Calculated properties

r²SCAN+rVV10 run on β-Si3N4(0001) substrate with reactive-site densities of 6.0 NH2/nm² and 6.0 NH/nm², reaction Mo(CO)6 → Mo(CO)5* + CO (neutral ligand's displacement), 1.50 nm² simulation cell finished: Bader charge of the reacting N atom at the transition state = -1.54 e, Bader charge of the reacting Mo atom at the transition state = 1.42 e, Bader charge of the reacting C atom at the transition state = 1.13 e
r²SCAN+rVV10 run on AlN(0001), with NH2 on three in four of the top Al atoms and NH3 on the rest, reaction Mo(MeCp)(CO)2(NO) → Mo(MeCp)(CO)(NO)* + CO (Mo(MeCp)(CO)2(NO) = dicarbonyl(methylcyclopentadienyl)(nitrosyl)molybdenum), 1.00 nm² cell (remark: the polar slab has an unscreened field) finished: Bader charge of the reacting N atom at the transition state = -1.54 e, Bader charge of the reacting Mo atom at the transition state = 1.50 e, Bader charge of the reacting C atom at the transition state = 1.05 e
r²SCAN+rVV10 run on clean GaN(000-1)-2×2 with Ga adatoms, reaction SiH4(g) → SiH3* + H* (dissociative adsorption; SiH3 goes to the Ga adatom and H to the N rest atom) at an adatom and the nearest rest atom (bare Ga and bare N), 1.05 nm² cell finished: Bader charge of the reacting N atom at the transition state = -1.57 e, Bader charge of the reacting Ga atom at the transition state = 1.54 e, Bader charge of the reacting Si atom at the transition state = 2.15 e, Bader charge of the reacting H atom at the transition state = -0.15 e
r²SCAN+rVV10 run on amorphous SiO2 with a methylated surface, used as a model of SiOCH, having 2.8 Si-CH3 and 1.4 OH per square nanometer, reaction [C5H15N2Si]* + Ru(tmm)(CO)3 → [C5H15N2Si]Ru(tmm)(CO)2* + CO (Ru(tmm)(CO)3 = tricarbonyl(trimethylenemethane)ruthenium) at a full inhibitor layer of tris(dimethylamino)(methyl)silane (bound by SiMe(NMe2)3 + H* → SiC5H15N2* + C2H7N; 0.7 per nm²), 1.45 nm² periodic slab model (remark: an unconfirmed saddle; one patch of a glass that a learned potential made; the slab may have a lower form) finished: Bader charge of the reacting N atom at the transition state = -1.45 e, Bader charge of the reacting Ru atom at the transition state = 0.86 e, Bader charge of the reacting C atom at the transition state = 1.11 e